DFT results

Within r²SCAN shifted to the HSE06 gap, Li2GeMoN4 (space group I-4) is found to have an onset of direct absorption at 1 per μm of 3.01 eV, a theoretical onset above band gap of 0.24 eV, an onset of direct absorption at 10 per μm of 3.89 eV, a direct absorption at 589 nm of 0.00 per μm and an efficiency of an ideal solar cell 0.5 μm thick by direct absorption of 4.2 %.
Within r²SCAN shifted to the HSE06 gap, orthorhombic CdBeSe₂ (space group Pna2₁, No. 33) is found to have an onset of direct absorption at 1 per μm of 2.89 eV, a theoretical onset above band gap of 0.07 eV, an onset of direct absorption at 10 per μm of 3.90 eV, a direct absorption at 589 nm of 0.00 per μm and an efficiency of an ideal solar cell 0.5 μm thick by direct absorption of 5.8 %.